[WO₂F(OH)₃]3− in water (octahedral, doublet) was studied in B3LYP-D4/C-PCM with 12 explicit outer waters, where its mean W–F bond distance equals 2.163 angstrom, its mean W–O(oxido) bond length equals 1.829 angstrom, its mean tungsten–oxygen distance for coordinated OH⁻ equals 2.084 angstrom, its number of solute–outer water hydrogen bonds with the solute as donor equals 2 and its no. of H-bonds accepted from outer H₂O equals 10.